Computed values

Compound	Symmetry	Case	Theory	Nearest-neighbor distance averaged over all atoms [Å]	Film thickness (nucleus to nucleus) [Å]	min. internuclear distance [Å]
rock-salt InP	Fm-3m	(110) surface, 9.8 Å film	DFT-PBE	2.684	7.706	2.660